{"formula": "strontium nickel fluoride SrNiF6", "sg": "R-3, #148", "xc": "DFT (r2SCAN)", "formation energy per atom [eV atom⁻¹]": -2.75}
{"formula": "Mn11As4Te5", "sg": "Cmme, #67", "xc": "r²SCAN linear response", "remark": "probably too high", "magnon velocity from linear response [km s⁻¹]": 38.8}
{"formula": "Au2Ga2SiO4", "sg": "P3, #143", "xc": "DFT (r2SCAN)", "volumetric mass density [g/cm3]": 8.09, "E_hull (compound itself excluded from the hull) [meV per atom]": 97, "crystal binding energy relative to isolated atoms [eV atom⁻¹]": 4.89, "D(EF) [per eV per atom]": 0.09}
{"formula": "Sr3As4O12I2", "sg": "R-3, #148", "xc": "r²SCAN+rVV10", "calculated lowest direct bandgap [eV]": 3.10}
{"formula": "indium tin oxide In2SnO5", "sg": "P1, #1", "xc": "r²SCAN+rVV10", "volume per atom [Å³/atom]": 12.3}
{"formula": "vanadium(III) nitride", "sg": "P63/mmc, #194", "case": "(10-14) surface", "xc": "DFT (r2SCAN)", "work function φ [eV]": 3.60, "experiment": "VN (Fm-3m): work function 2.75 eV (thermionic emission)"}
{"formula": "Tl2SiTeO6", "sg": "P-31c, #163", "xc": "hybrid DFT (HSE06)", "calculated lowest direct bandgap [eV]": 3.31}
{"formula": "MgVCoPd5 intermetallic", "sg": "P4/mmm, #123", "xc": "DFT (r2SCAN)", "remark": "the magnetic order is undecided", "maximum atomic magnetic moment μ_max [μ_B]": 2.05, "Js [T]": 0.00, "absolute spin polarisation at the Fermi level [%]": 0.00}
{"formula": "Co12Rh3Pt intermetallic", "sg": "Imm2, #44", "xc": "DFT (r2SCAN)", "volumetric mass density [g/cm3]": 10.72, "E_hull (compound itself excluded from the hull) [meV per atom]": 19, "crystal binding energy relative to isolated atoms [eV atom⁻¹]": 4.94, "D(EF) [per eV per atom]": 0.74}
{"formula": "dicobalt silicide", "sg": "I4/mcm, #140", "xc": "DFT (r2SCAN)", "maximum atomic magnetic moment μ_max [μ_B]": 1.28, "Js [T]": 0.00, "absolute spin polarisation at the Fermi level [%]": 0.00, "E(lowest non-FM order) − E(FM) [meV per magnetic atom]": -19}
{"formula": "zinc aluminum tantalum sulfide ZnAl2TaS6", "sg": "Cm, #8", "xc": "r²SCAN+rVV10", "formation energy per atom [eV atom⁻¹]": -1.19}
{"formula": "La2CoTiAsN3", "sg": "P4/nmm", "xc": "DFT (r2SCAN)", "shear modulus μ [GPa]": 72, "Young's modulus [GPa]": 181}
{"formula": "chromium molybdenum telluride Cr2Mo2Te5", "sg": "P63/mmc, #194", "xc": "r²SCAN+rVV10", "volumetric mass density [g/cm3]": 6.60, "E_hull (compound itself excluded from the hull) [meV per atom]": 171, "crystal binding energy relative to isolated atoms [eV atom⁻¹]": 3.76, "D(EF) [per eV per atom]": 0.41}
{"formula": "Ni2RhIn3", "sg": "Cmmm", "case": "(010) surface, no spin", "xc": "DFT (r2SCAN)", "specific surface energy [J m⁻²]": 1.27}
{"formula": "molybdenum nickel arsenide MoNi3As3", "sg": "Pbcm, #57", "xc": "r²SCAN+rVV10", "maximum atomic magnetic moment μ_max [μ_B]": 0.87, "Js [T]": 0.00, "absolute spin polarisation at the Fermi level [%]": 0.00, "E(lowest non-FM order) − E(FM) [meV per magnetic atom]": -98}
{"formula": "Li3WO5H", "sg": "P-1, #2", "xc": "a learned potential, on a structure that the potential relaxed and DFT didn't", "volume of the MLFF-optimized structure without DFT optimization [Å³/atom]": 9.49, "ΔEf with both energy and relaxation from an ML potential instead of DFT [eV atom⁻¹]": -2.185, "ΔE_MLIP vs. competing phases (MLIP-relaxed, not DFT-relaxed) [meV per atom]": 35}
{"formula": "Ru3B", "sg": "R-3c", "case": "(11-20) surface", "xc": "DFT (r2SCAN)", "work function φ [eV]": 4.96}
{"formula": "Co2Fe6VO8(PO4)3", "sg": "C2, #5", "xc": "r²SCAN+U", "volumetric mass density [g/cm3]": 4.18, "E_hull (compound itself excluded from the hull) [meV per atom]": 23}
{"formula": "manganese iron hafnium nitride MnFeHfN3", "sg": "Pnma, #62", "xc": "DFT (r2SCAN)", "maximum atomic magnetic moment μ_max [μ_B]": 2.98, "Js [T]": 0.01, "absolute spin polarisation at the Fermi level [%]": 57}
{"formula": "strontium copper scandium fluoride SrCuScF6", "sg": "P321, #150", "xc": "DFT (r2SCAN)", "formation energy per atom [eV atom⁻¹]": -3.49}
{"formula": "beryllium tungsten nitride BeWN2", "sg": "R3m, #160", "xc": "DFT (r2SCAN)", "volumetric mass density [g/cm3]": 10.34, "E_hull (compound itself excluded from the hull) [meV per atom]": -89, "crystal binding energy relative to isolated atoms [eV atom⁻¹]": 6.25}
{"formula": "strontium hafnium hydride SrHf2H6", "sg": "P4/nmm, #129", "xc": "DFT (r2SCAN)", "maximum atomic magnetic moment μ_max [μ_B]": 0.04, "Js [T]": 0.04, "absolute spin polarisation at the Fermi level [%]": 12}
{"formula": "barium strontium hafnium nitride BaSrHf2N4", "sg": "P21, #4", "xc": "DFT (r2SCAN)", "volumetric mass density [g/cm3]": 6.70, "E_hull (compound itself excluded from the hull) [meV per atom]": 127, "crystal binding energy relative to isolated atoms [eV atom⁻¹]": 5.93}
{"formula": "beta-manganese(IV) oxide", "sg": "P42/mnm, #136", "case": "transition: Néel", "xc": "r²SCAN+U fit to orders", "Weiss temperature θ from a fit to spin-configuration energies [K]": -178, "experiment": "Curie-Weiss temperature -783 K (β (rutile), single crystal, Curie-Weiss fit above the Néel temperature, magnetic susceptibility)"}
{"formula": "ScMoFeRu3Ga2", "sg": "Cmme, #67", "case": "(100) surface", "xc": "DFT (PBEsol)", "specific surface energy [J m⁻²]": 2.28}
{"formula": "barium yttrium nitride Ba3YN3", "sg": "Pnma, #62", "xc": "DFT (r2SCAN)", "formation energy per atom [eV atom⁻¹]": -0.87}
{"formula": "LiMg5Ni2O8", "sg": "Immm", "case": "double counting: following, bands: r2scan, kelvin: 600", "xc": "r²SCAN+DMFT at 600 K", "DMFT magnetic-ion character of the band-edge states (lesser of the two edge values, 0 if there is no gap or a broad band defines it) [%]": 50}
{"formula": "SrMn2ScAsO3", "sg": "I4mm, #107", "xc": "a test of r²SCAN's magnetic order (no splitting calculated)", "remark": "not an altermagnet", "HSE06 mean altermagnetic band splitting [eV]": 0.000}
{"formula": "magnesium rhenium nitride MgReN3", "sg": "P21, #4", "xc": "DFT (r2SCAN)", "formation energy per atom [eV atom⁻¹]": -0.34}
{"formula": "Cu5FeAl2Cr2O10", "sg": "C2/m, #12", "xc": "r²SCAN+U", "volume per atom [Å³/atom]": 10.6}
{"formula": "niobium oxide Nb12O29", "sg": "C2/m, #12", "xc": "DFT (r2SCAN)", "calculated VBM–CBM gap [eV]": 0.00}
{"formula": "CrRuSbO7", "sg": "C2, #5", "xc": "r²SCAN+U+rVV10", "volume per atom [Å³/atom]": 10.5}